a-In–Ga–Zn–O with cation ratio In:Ga:Zn = 5:1:3, O atom (bonded to 3 In and 1 Zn; 3.39 Å from the defect) at an O vacancy (charge 0; the missing O was bonded to 3 In and 1 Zn; nearest metals In at 1.7 Å, In at 1.8 Å, In at 2.7 Å, Zn at 2.7 Å and In at 3.6 Å) by HSE06 on r2SCAN geometries (remark: such values missed their lab check; a learned potential made the glass; the sign means little, as η is near 1) → ¹⁷O C_Q 2.29 MHz
MoSi2 in I4/mmm, tetragonal, freestanding nanowire (growth direction [110], diameter 0.82 nm), 18-atom Mo6Si12 repeat unit, axial transport at 300 K by RPBE on rescaled r2SCAN geometries (remark: not checked against measurements; functionals differ widely on its moments; its moments gain little, and may vanish with more k-points) → ballistic conductance Gb with EF shifted by -0.2 eV 3.12 G₀, ballistic conductance Gb with EF shifted by -0.1 eV 5.06 G₀, ballistic conductance Gb with EF shifted by +0.1 eV 4.38 G₀, ballistic conductance Gb with EF shifted by +0.2 eV 3.19 G₀
stack of α-In2Se3-type Ga2Se3 (fourfold side up), α-In2Se3-type Ga2Se3 (fourfold side up) and α-In2Se3-type Ga2Se3 (fourfold side down) (bottom to top) in AcBbA BaCcB CaAbC stacking, stacking notation starts at the bottom, capitals mark anions by HSE06 on r2SCAN+rVV10 geometries (remark: not checked against measurements) → V_2 − V_1 (mean electrostatic potential at each layer's atoms, layers numbered from the bottom) 1295.5 mV, V_3 − V_2 (mean electrostatic potential at each layer's atoms, layers numbered from the bottom) -17.4 mV
Br-covered Ir(111) (1.0 Br atoms per nm² on the terrace), etch step *IrBr + *Br → IrBr2(g) (the Ir is an adatom, and takes Br from the terrace), periodic surface cell, 1.02 nm² in area by r2SCAN+rVV10 (remark: the saddle may be that of another motion) → r(Ir-Br) at the TS, bond formed 3.59 Å, Ir-Br distance at the transition state, a bond that the reaction breaks, shorter of two 3.34 Å, r‡(Ir-Br), longer of two cleaved bonds 3.48 Å, lower bound on the imaginary frequency of the first-order saddle point 39 cm^-1
aqueous conversion of [Co(OH)4(H2O)2]⁻ (octahedral, singlet) to [Co(OH)4(H2O)]⁻ (trigonal bipyramidal, quintet), H₂O(l) used to balance the equation by ωB97M-V/SMD//B3LYP-D4 with 12 explicit outer waters and a learned potential's vibrations (remark: not checked against measurements; unsure by about 10 kJ/mol) → ΔG° at 25 °C 19.0 kJ/mol
InP in F-43m, cubic, (001)[110] shear loading, all other σij = 0 by DFT-PBEsol (remark: not checked against measurements) → engineering shear strain at peak shear stress 30.2 %
H at an interstitial site in amorphous Ga-Zn oxide (Ga:Zn = 1:2 at. ratio) by DFT (r2SCAN) (remark: a learned potential made the glass; the activation energy is too high, to judge by measurements) → sample-to-sample σ of the long-range Em referenced to the deepest site, q = +1 0.12 eV
a-In–Ga–Zn–O with cation ratio In:Ga:Zn = 5:1:6, O atom (neighbours Zn at 1.92 Å (which has 5 O), In at 2.04 Å (6 O), In at 2.09 Å (6 O); 3.72 Å from the defect) at interstitial H (charge -1; as H on metal; nearest metals Zn at 1.7 Å, Zn at 1.8 Å, In at 2.6 Å, In at 2.9 Å and Ga at 3.0 Å) by DFT (r2SCAN) (remark: not checked against measurements; a learned potential made the glass; usually not the lowest form at this charge; without the cell's charged background, about 0.2 eV higher per unit of positive charge; with the core hole its sign may differ) → initial-state ΔBE(O 1s) vs. the O mean in the defect-free film -0.33 eV, initial-state ΔBE(O 1s) vs. the same atom without the defect -0.48 eV